Calculated properties

Ca on Ge's site in zinc-blende GeSi (F-43m) was studied in HSE06, where its maximum stable charge state, q_max equals 1 e. An O atom (bonded to 2 In and 2 Ga; 3.81 Å from the defect) at interstitial H (charge -1; as a hydroxyl; nearest metals Ga at 2.3 Å, Ga at 2.3 Å, Ga at 2.7 Å, In at 2.8 Å and In at 2.9 Å) in In-Ga-Zn oxide (amorphous, 2:3:1 metal atomic ratio) was studied in r2SCAN (remark: such values missed their lab check; a learned potential made the glass; metals trap two of the electrons, and in HSE06 such forms are almost never as stable as charge +1), where its nuclear quadrupole coupling constant C_Q of ¹⁷O equals 3.49 MHz and its η (EFG) equals 0.53. a single Al adatom at an A step (with a square microfacet), with Ag in every second site of its edge, of Al(111) was studied in PBEsol (remark: the adatom is metastable, as it's lower once it enters or rearranges the surface; the added element's arrangement is assumed), where its step-foot site energy referenced to the terrace equals -0.763 eV. Within HSE06, Mo at the Si position (Mo_Si) in 4H-silicon carbide (4H polytype, charge +1, spin 1/2, on the quasi-cubic site of Si, about Cs symmetry, nucleus: C with 4 Si at 1.87 to 1.89 Å, 4.37 Å from the atom with the most spin, mean of 2 alike) is found to have an isotropic ¹³C hyperfine coupling constant of 2.23 MHz, a dipolar ¹³C hyperfine coupling constant T (A∥ = a_iso + 2T) of 0.38 MHz, a local spin population from Voronoi analysis of 0.002 electrons and a p-projected spin magnetization within the atom's PAW sphere of 0.001 electrons. Ca on Al's site next to N on O's site in alpha-Al2O3 (R-3c) (charge 0) was studied in r2SCAN, where its Al Bader charge (one atom, 2.1 Å from the defect center) equals 2.49 e, its Al Bader charge (one atom, 2.3 Å from the defect center) equals 2.49 e, its O Bader charge (one atom, 2.4 Å from the defect center) equals -1.64 e, its Al Bader charge (one atom, 2.4 Å from the defect center) equals 2.49 e, its q_Bader(O) at 2.6 Å from the defect centre (mean of 2 atoms, lower-valued of 2 distinct sets there) equals -1.65 e and its Bader charge on a single O atom at 2.6 Å from the defect centre, the higher of 2 distinct values there equals -1.17 e. Within r2SCAN, the 24 O atoms (those within 4 Å of the defect) at an O vacancy with one H 6.8 Å away (charge +1; as H on metal; the missing O was bonded to 2 In, 1 Ga and 1 Zn; the metals nearest to the vacant site are Zn at 1.9 Å, In at 1.9 Å, Ga at 2.3 Å, In at 2.5 Å and In at 3.4 Å) in In-Ga-Zn oxide (amorphous, 3:2:1 metal atomic ratio) (remark: not checked against measurements; a learned potential made the glass; includes a lasting rearrangement of the glass; without the cell's charged background, about 0.2 eV higher per unit of positive charge) is found to have an initial-state ⟨E_B(defect) − E_B(no defect)⟩ for the O 1s level of the same atoms of 0.07 eV. gaseous AlCl2(OSiH3) (name: dichloro(siloxo)aluminium) was studied in binary-encounter-Bethe (BEB) theory on G0W0 levels//ωB97X-D3(BJ) (remark: not checked against measurements), where its 100 eV total electron ionisation (EI) cross-section equals 14.0 Å², its 200 eV total electron ionisation (EI) cross-section equals 10.9 Å², its 500 eV total electron ionisation (EI) cross-section equals 6.26 Å² and its 1000 eV total electron ionisation (EI) cross-section equals 3.76 Å². A C atom (in C2H4; bonded to 2 H and C, and to C of the surface) of reacted C2H4 (turned into C3H7 (with CH3 from the slab, on Si)) on (111) face of silicon in which each topmost atom carries one CH3 (coverage 0.87 per nm²) was studied in PBEsol ΔSCF on r2SCAN+rVV10 geometries (remark: other products may be lower), where its E_B(C 1s) (adsorbate-free surface E_vac = 0, calibrated to one experimental line) equals 288.97 eV. wurtzite ZnO alloyed with Na and In at 25% and 25% of the cation sites, respectively (stress-free, one quasi-random Zn24Na12In12O48 cell) was studied in r2SCAN (remark: the same calculation in r2SCAN+rVV10 missed its lab check), where its high-frequency dielectric constant perpendicular to the c axis equals 4.33 and its high-frequency relative permittivity ε_∞ along c equals 4.40. Within r2SCAN, an oxygen divacancy (v_O–v_O) in rhombohedral perovskite lanthanum aluminate (charge 0) (remark: such values missed their lab check) is found to have an initial-state O 1s core-level shift (CLS) in binding energy vs. pristine bulk, mean over 2 atoms 4.0 Å from the defect centre of 0.15 eV. The etch step (*N)2SiF2 + HF(g) → (*N)SiF3 + *NH (HF breaking the Si-N back bond, with a neighbouring group of the surface as the proton's relay; once the site has reacted with 1 HF) on amorphous Si3N4 surface terminated with 4.3 NH2 and 4.3 NH per nm² (at the Si that starts bonded to F at 1.59, F at 1.61, N at 1.73 and N at 1.75 Å, whose 1.73 Å bond breaks, 1.16 nm² cell) was studied in RPBE//r2SCAN+rVV10 (remark: not checked against measurements; a proton is already shared or passed in the adsorbed state; one patch of a glass that a learned potential made; one site of one small amorphous model; the surface is metastable, as it has a lower form), where its reactant adsorption energy (negative if bound) equals -0.36 eV. N2H4 on I-precovered Mo(110) (6.2 I/nm²) (1.12 nm² cell) was studied in r2SCAN+rVV10//rev-vdW-DF2 (remark: the same calculation in rev-vdW-DF2 missed its lab check on clean surfaces), where its ΔE_ads (negative for stable adsorption) equals -1.22 eV and its weakening of adsorption relative to the clean surface (positive if weaker) equals 0.65 eV. The reaction Sn-O + NH3 → Sn-NH2 + H-O of one molecule with one Sn-O bond in a-SnO2 (at one 2.05 Å bond picked for a low transition state, with the attacked Sn bonded to 5 O, and the leaving O to 3 Sn at angles of 106° and 126° to the bond) was studied in r2SCAN on r2SCAN+rVV10 geometries (remark: barely checked against measurements; a learned potential made the glass; other bonds change too; probably about 0.2 eV too low, to judge by coupled cluster on molecules; the search is unsure in glasses with a metal; includes the molecule's move from another atom, where it may react more easily; the attacked bond doesn't fully break), where its barrier height from the molecule's lowest-energy configuration adjacent to the bond equals 0.48 eV. An O atom (bonded to 4 Zn at 1.95 to 2.05 Å) in amorphous In-Ga-Zn oxide (In:Ga:Zn = 1:1:4) (defect-free, quenched sample 6) was studied in HSE06 on r2SCAN geometries (remark: such values missed their lab check; a learned potential made the glass), where its nuclear quadrupole coupling constant C_Q of ¹⁷O equals 2.33 MHz. HCOOH(ad) → CHOH(ad) + O(ad) on EtCp/Rh(211) (EtCp precoverage 1.7 × 10¹⁴ cm⁻²) (1.78 nm² cell) was studied in harmonic transition-state theory on r2SCAN+rVV10//rev-vdW-DF2 (remark: the same calculation in rev-vdW-DF2 missed its lab check on clean surfaces' barriers; any barrier to entering the layer is left out; the slab's lower magnetic state isn't used), where its log10 of the probability of reaction per impinging gas molecule at 300 °C, provided the layer does not block it equals -1.8. solid C18H54AsN3Si6 (SMILES C[Si](C)(C)N([As](N([Si](C)(C)C)[Si](C)(C)C)N([Si](C)(C)C)[Si](C)(C)C)[Si](C)(C)C) (molecular crystal, space group P21/c, 4 formula units per primitive cell, an ordered model of a disordered crystal) was studied in r2SCAN+rVV10//rev-vdW-DF2 (remark: the same calculation in rev-vdW-DF2 missed its lab check on differences between like compounds), where its static-lattice sublimation energy equals 133.1 kJ/mol and its approximate solid-to-gas enthalpy change at 298 K (static energy change − 2RT) equals 128.1 kJ/mol. gaseous ScCl3(py)⁻ (doublet, anion of: trichloro(pyridine)scandium) was studied in ωB97X-D3(BJ), where its stockholder (Hirshfeld) charge on Sc equals 0.43 e, its Hirshfeld partial charge on each chlorine atom equals -0.33 e, its Hirshfeld charge of the py ligand equals -0.42 e, its Hirshfeld spin on Sc equals 0.09, its Hirshfeld spin population on each Cl atom equals 0.00 and its stockholder spin population of the pyridine ligand equals 0.90. Within rev-vdW-DF2, a single Ta adatom on monolayer WSe2 under 1.5% of biaxial tension (remark: the same calculation in r2SCAN+rVV10 missed its lab check on barriers; a closer site of lower spin may have been missed; the adatom is metastable, as it's lower once it enters or rearranges the surface; it may sink or react before it hops) is found to have a hopping barrier along the easiest diffusion direction of 0.686 eV. Co at the Zn position (Co_Zn) in orthorhombic MgZnO2 (#26) (an ordered alloy) was studied in DD-RSH-CAM (remark: this method missed its lab check on levels), where its 0–0 transition energy for electron capture starting from charge state +1 equals 2.98 eV, its relaxation energy for electron capture in charge state +1 equals 1.27 eV, its mean phonon energy ħω for electron capture at q = +1 equals 80 meV, its lower bound on the HR factor for electron capture at charge +1 equals 15.9, its classical activation energy for non-radiative electron capture by a centre of charge +1 equals 0.58 eV and its luminescence band maximum for radiative capture of an electron by the defect with charge +1 equals 1.71 eV. Interstitial Ta in stibnite Sb2S3 (Pnma) (with the pure elements as reservoirs) was studied in r2SCAN+rVV10 with HSE06 band edges (remark: a lower state may be missing; an unsure finite-size correction; not checked against measurements), where its E_form (E_F at midgap) equals -0.54 eV and its ground-state defect charge for E_F − E_V = E_g/2 equals 5 e. Within LDA on r2SCAN+rVV10 geometries, Sc_Al–V_N pair at the 180° (21-30) DW in wurtzite-phase AlN (an IDB* with a kink every 2½ cells, whose step moves those kinks, charge +1, defect at (0.333, 0.667, 0) and (-0.333, 0.333, 0) of the non-polar parent's cell, one defect per 123 Å² of wall) (remark: not checked against measurements; uncorrected for its images' field, which can attract the wall) is found to have an overall activation energy for the domain wall to cross the defect, easier direction of 1.814 eV and a highest overall energy barrier for domain-wall motion past the defect in the harder direction of 1.852 eV. Within HSE06, a Ti–Zn defect pair (Ti_Ga–Zn_Ga) in beta-gallium oxide (#12) (in its lowest form at each charge) (remark: not checked against measurements) is found to have a relaxation volume in charge state -1 with the Fermi level at the valence band maximum of 6.4 Å3 and a trace of the relaxation volume tensor for q = -1, E_F at the CBM of -1.0 Å3. the gas-phase ion-pair formation e⁻ + YCl2(NEt2) → YCl2⁻ + NEt2⁺ (rearranged) + e⁻ was studied in ωB97M-V//ωB97X-D3(BJ) (remark: not checked against measurements), where its thermochemical reaction threshold ΔE(0 K) equals 7.34 eV. Within r2SCAN, a single O atom inserted into amorphous Ti35Si22N43 (mean over cells, most stable site half filled in equilibrium with ideal triplet O2 gas) (remark: not checked against measurements; a most stable site has a host atom moved to another place, and a lower one may have been missed; a site's energy may be too low, if the glass itself settled; a cell of the glass isn't fully settled; a learned potential made the glass) is found to have a base-10 logarithm of the gas pressure in bar at 25 °C of -143.2, a base-10 logarithm of the gas pressure in bar at 100 °C of -112.5 and a base-10 logarithm of the gas pressure in bar at 400 °C of -58.2.